DFT results

- SiH₃CH₃* dissociation to CH₃* and SiH₃* on the Si-terminated NbSi₂(101̄2) surface at a precoverage of 16.3 F nm⁻², in-plane cell area 1.53 nm²: rev-vdW-DF2 (remark: the layer has a lower arrangement that the search missed; the surface itself rearranges; the layer rearranges into a higher form than its reference, and a lower one may exist; may include a further rebuilding of the surface; a lower path, on which other bonds change too, may exist) C-Si bond length in the transition state (breaking bond) 2.36 Å, rigid-slab imaginary frequency at the first-order saddle point, given as a positive number 423 cm^-1, net atomic Bader charges summed over the adsorbate in the transition state 0.08 e, ZPVE correction to the forward barrier height -0.02 eV
- interstitial H near the interface of HfO2 on Ge(001), 0.5 Å into the Ge from interface 2, the lower (001) face of Ge against HfO2, bonded to 1 O at charge +1, bonded to 1 O at charge -1: HISS (remark: one site in one model; one charge is only metastable; its depth differs with its charge; the same calculation in HSE06 missed its lab check) trap energy ET − EV for the +1/0 transition, referenced to the Ge valence band 3.63 eV